{"compound": "SnSi3O8", "space_group": "P3, No. 143", "system": "at a pressure of 1.5 GPa", "method": "DFT-PBEsol", "volume [Å³ per atom]": 16.8}
{"compound": "cerium telluride (CeTe)", "space_group": "Fm-3m, No. 225", "method": "PW91", "density of states within about 0.2 eV of the Fermi level [states/eV per atom]": 4.298, "mean Fermi velocity [10⁵ m/s]": 0.865, "spin polarisation near the Fermi level [%]": 81.30, "largest spin moment on one atom [μB]": 0.919, "observed": "ordered moment 0.2 μB (NaCl structure, for Ce)"}
{"compound": "Co4GeSi3", "space_group": "P21, No. 4", "system": "+1.5% strain along [001], no Poisson relaxation", "method": "GFN1-xTB (tight binding)", "energy relative to the unstrained cell [meV/atom]": 2.283, "uniaxial stress, positive in tension [GPa]": 3.872}
{"compound": "TaSnSe2Te2", "space_group": "Cm, No. 8", "method": "PBE+D3(BJ)", "remark": "doubtful: the average over energy may be far from the value at the Fermi level itself, and can even change the other way", "density of states within about 0.4 eV of the Fermi level [states/eV per atom]": 0.592}